When CoNi3Si8 [Pmmm] is calculated with DFT (PBE) (remark: doubtful), the density of states N(E) averaged over approximately E_F ± 0.4 eV is 0.211 states/eV per atom.

When Ag5CuSn2 [P21/m] is calculated with r2SCAN meta-GGA, the density of states N(E) averaged over approximately E_F ± 0.4 eV is 0.242 states/eV per atom.

We ran DFT-LDA on Co4Al3Fe [Im-3m] and found that its density of states N(E) averaged over approximately E_F ± 0.4 eV is 0.618 states/eV per atom, its spin polarisation in the vicinity of the Fermi level is 3.15 % and its largest local magnetic moment (spin contribution) is 2.625 μB.

We ran DFT (PBE) on Ni2Ge [Pnma] (-3% biaxial strain in the (100) plane, other dimensions held) and found that its density of states N(E) averaged over approximately E_F ± 0.4 eV is 0.437 states/eV per atom, its E_strain is 32.03 meV per atom and its ⟨σ_∥⟩ (tension positive) is -15.12 GPa.

When CrTi6C4Si [P-6m2] is calculated with r2SCAN meta-GGA, the density of states N(E) averaged over approximately E_F ± 0.4 eV is 0.336 states/eV per atom, the spin polarisation in the vicinity of the Fermi level is 3.85 % and the largest local magnetic moment (spin contribution) is 3.309 μB.

When HfZr2NbO8 [P-4m2] (ε_biax = -3% in the (110) plane, all other strains zero) is calculated with DFT (PBEsol) (remark: doubtful), the density of states N(E) averaged over approximately E_F ± 0.4 eV is 0.250 states/eV per atom.

When ReWMo2S8 [P-6m2] is calculated with DFT (PBE), the density of states N(E) averaged over approximately E_F ± 0.4 eV is 0.253 states/eV per atom.

When NbW2Mo3C6 [P3m1] is calculated with DFT (PBEsol), the density of states N(E) averaged over approximately E_F ± 0.4 eV is 0.289 states/eV per atom.